Simulation summary

Compound	System	Method	Remark	Nuclear quadrupole coupling constant C_Q of ¹⁷O [MHz]	Electric field gradient asymmetry parameter
amorphous Ga-Zn-O with Ga:Zn = 2:1	O atom (bonded to 2 Ga and 2 Zn at 1.81 to 2.31 Å), non-defective cell, melt-quench realization 3	r2SCAN meta-GGA	such values missed their lab check; a learned potential made the glass	3.86	0.50